{"compound": "elementary step Ru(PF3)5* + * → Ru(PF3)4* + PF3* on Ru(0001)", "method": "r2SCAN+rVV10//rev-vdW-DF2", "remark": "the same calculation in rev-vdW-DF2 missed its lab check; the saddle is mainly another motion than the bond's breaking", "activation barrier from the adsorbed reactant [eV]": 0.15, "energy of the transition state relative to the gas-phase reactant [eV]": -0.64}